{"formula": "PtAlMo6", "sg": "Pm-3", "case": "superlattice with a 1 + 1 repeat", "xc": "WC", "DOS within ~0.4 eV of E_F [states/eV per atom]": 0.739}
{"formula": "CuTiAu4", "sg": "Amm2", "case": "superlattice with a 1 + 1 repeat", "xc": "mBEEF", "net magnetization [μB/atom]": 0.18}
{"formula": "Al4Au3Sr2As", "sg": "P-4m2", "xc": "DFT-r2SCAN", "mean atomic volume [Å³ per atom]": 21.3}
{"formula": "CuAuCs2Te2", "sg": "C2/m", "xc": "DFT-PBEsol", "K_0 [GPa]": 13}